{"compound": "TlBi2CuSe4", "space_group": "R3m", "system": "element: Cu, temperature: 600, vacancies: 0", "method": "PET-MAD, by classical dynamics", "Arrhenius activation energy of Cu diffusivity in the defect-free lattice from MD with a universal interatomic potential [eV]": 0.32}
{"compound": "CuNb2PS2", "space_group": "P63mc", "system": "element: Cu, temperature: 600, vacancies: 0", "method": "PET-MAD, by classical dynamics", "Arrhenius activation energy of Cu diffusivity in the defect-free lattice from MD with a universal interatomic potential [eV]": 0.44}
{"compound": "Rh2CuTlSe4", "space_group": "R3m, rhombohedral", "system": "element: Cu, temperature: 600, vacancies: 0", "method": "PET-MAD, by classical dynamics", "Arrhenius activation energy of Cu diffusivity in the defect-free lattice from MD with a universal interatomic potential [eV]": 0.43}
{"compound": "Cu9K2S6", "space_group": "Cm, monoclinic", "system": "element: Cu, temperature: 600, vacancies: 0", "method": "PET-MAD, by classical dynamics", "Arrhenius activation energy of Cu diffusivity in the defect-free lattice from MD with a universal interatomic potential [eV]": 0.15}